AgCu [P4/mmm] by HSE06 (remark: doubtful) -> mean Fermi velocity ⟨vF⟩ 15.22 10⁵ m/s
TaSn [P6_3/mmc] by vdW-DF-cx (remark: doubtful) -> mean Fermi velocity ⟨vF⟩ 2.932 10⁵ m/s
Cu2AuSn [Cmmm], on the lattice of Cu2InSn by r2SCAN (remark: doubtful) -> mean Fermi velocity ⟨vF⟩ 8.788 10⁵ m/s
RuPtRhAl [F-43m] by MVS -> mean Fermi velocity ⟨vF⟩ 2.097 10⁵ m/s
Ni2CuGa [P4/mmm] by HSE06 (remark: doubtful) -> mean Fermi velocity ⟨vF⟩ 6.338 10⁵ m/s
PdIn [Cmcm] by r2SCAN (remark: doubtful) -> mean Fermi velocity ⟨vF⟩ 9.501 10⁵ m/s
hcp tantalum [P6_3/mmc] by optB88-vdW (remark: doubtful) -> mean Fermi velocity ⟨vF⟩ 4.519 10⁵ m/s
MgAl [C2/m] by vdW-DF-cx (remark: doubtful) -> mean Fermi velocity ⟨vF⟩ 10.38 10⁵ m/s
hcp nickel by r2SCAN (remark: doubtful) -> mean Fermi velocity ⟨vF⟩ 2.565 10⁵ m/s
B2 IrAl [Pm-3m], +3% uniaxial strain along [110] by HSE06 -> mean Fermi velocity ⟨vF⟩ 6.118 10⁵ m/s
BaZrN2 [R-3m], +0.8% biaxial strain in the (10-10) plane by PBEsol -> mean Fermi velocity ⟨vF⟩ 3.006 10⁵ m/s, energy difference ΔE with respect to the unstrained lattice 1.823 meV atom⁻¹, mean in-plane stress σ∥ (positive = tensile) 2.648 GPa
YGa3 [Pm-3m], -3% biaxial strain in the (001) plane by LDA (remark: doubtful) -> mean Fermi velocity ⟨vF⟩ 7.112 10⁵ m/s